Calculated properties

Ba<sub>2</sub>RuZnO<sub>6</sub> (Fm-3m, cubic) by HSE06 (remark: not the ground state) -> volume 13 Å³/atom
SnS (P6<sub>3</sub>mc, hexagonal) by HSE06 -> computed band gap 1.1 eV [experimental value: SnS (orthorhombic distorted rocksalt): band gap 1.1 eV]